DFT results

When AsF [P21] is calculated with r2SCAN+rVV10, the density is 4.27 g/cc, the energy above the convex hull of competing phases is 11 meV atom⁻¹ and the cohesive energy is 3.49 eV atom⁻¹.
We ran r2SCAN+rVV10 on ZnScInSe4 [P21/c] and found that its magnetic moment is 0.00 μB/atom.
When diboron trioxide-I is calculated with r2SCAN+rVV10, the magnetic moment is 0.00 μB/atom.
When Y2ScZrO5N [R3m] is calculated with r2SCAN, the incompressibility is 170 GPa.
We ran constrained RPA (on r2SCAN's bands without spin) on 2H-niobium(IV) selenide and found that its J_H (cRPA, frontier d bands) is 0.20 eV, its ratio of the intersite electron-transfer energy cost to the hopping-induced orbital broadening is 0.22, its correlation strength U/W of the frontier d bands from constrained RPA is 0.21 and its cRPA Hubbard U for the frontier d bands is 1.2 eV.
We ran r2SCAN on beryllium silicon nitride [P3m1] and found that its density is 3.62 g/cc, its energy above the convex hull of competing phases is 345 meV atom⁻¹ and its cohesive energy is 5.56 eV atom⁻¹. In the lab, BeSiN2 (wurtzite, P63mc) shows a density of 3.24 g/cm³ (X-ray density).
When β-plumbous fluoride is calculated with r2SCAN, the incompressibility is 77 GPa. Measurements on it find a bulk modulus of 61.07 GPa (fluorite, 300 K, adiabatic, from single-crystal elastic constants, ultrasonic pulse).
We ran r2SCAN+rVV10 on Sc2V3Sb4 (scandium vanadium antimonide) [P6_3/mmc] and found that its volume is 21.5 A^3/atom.
When beta-Ti2Se is calculated with r2SCAN, the shear modulus of elasticity is 75 GPa and the Young's modulus is 189 GPa.
When Na2TeI6 [P-31m] is calculated with r2SCAN+rVV10, the density is 4.48 g/cc, the energy above the convex hull of competing phases is 83 meV atom⁻¹ and the cohesive energy is 2.15 eV atom⁻¹.
We ran r2SCAN on the (010) surface of CsCuHfS3 (cesium copper hafnium sulfide) [Cmcm] and found that its surface energy σ is 0.29 J/m².
When Ti4C (titanium carbide) [R-3m] is calculated with r2SCAN, the density is 4.52 g/cc, the energy above the convex hull of competing phases is 36 meV atom⁻¹, the cohesive energy is 5.69 eV atom⁻¹ and the total density of states (TDOS) at E_F is 0.70 per eV per atom.